Simulation summary

| crystal | space group | case | method | result |
|---|---|---|---|---|
| WMoSn | I4/mmm | +0.5% isotropic strain within the (001) plane | r2SCAN meta-GGA | lowest optical-branch frequency at the BZ center (negative for an imaginary mode) 65.34 cm^-1 |
| BaCd<sub>2</sub>PtSi | I4mm | - | r2SCAN meta-GGA | phonon-limited basal-plane resistivity at 300 K 32.93 μΩ·cm; phonon contribution to the c-axis resistivity at 300 K 12.78 μΩ·cm; λ<sub>e</sub>-ph 0.306; electron MFP at 300 K 10.85 nm |